First-principles data

1. SnSi5Ge6 (space group P2), neutral Si interstitial, 24-atom cell: TASK (remark: doubtful) net spin moment of the cell 0.188 μB, largest spin moment on one atom 0.013 μB
2. FrCdCl₃ (space group Pm3̄m), neutral Fr vacancy (V_{Fr}), cell size N_atoms = 40: r2SCAN+D3(BJ) (remark: doubtful) net spin moment of the cell 1 μB
3. M-type GdTaO₄ (space group C2/c), F on the O site (F_{O}) (4-fold site), x_F = 12.5%: r²SCAN (remark: doubtful: the run may have ended in a false, metastable or unconverged electronic or spin state) net spin moment of the cell 13 μB
4. Ba3CrO5 (space group I4/mcm), neutral Ba vacancy (8-fold site), 36-atom cell: PBEsol+U net spin moment of the cell 6 μB, largest spin moment on one atom 1.845 μB
5. A-Gd₂O₃, Bi on the Gd site (Bi_{Gd}), 1/12 substitution: GGA-PBEsol net spin moment of the cell 77 μB, largest spin moment on one atom 6.846 μB
6. Mg2GeO4 (space group Pbam), neutral Mg vacancy, 28-atom cell: vdW-DF2 net spin moment of the cell 2 μB, largest spin moment on one atom 0.502 μB
7. Ba₃CaFe₂O₉ (space group P3̄m1), In on the Fe site (In_{Fe}), 1/4 substitution: SCAN+rVV10 (remark: doubtful: the moment doesn't fit the electron count, so bands are partly filled on this k-mesh) net spin moment of the cell 2.124 μB, largest spin moment on one atom 2.396 μB
8. β-Sr2SiO4 (space group P21/c), Ag substituting for Sr (8-fold site), 1 in 8: GGA-PBEsol net spin moment of the cell 1 μB, largest spin moment on one atom 0.404 μB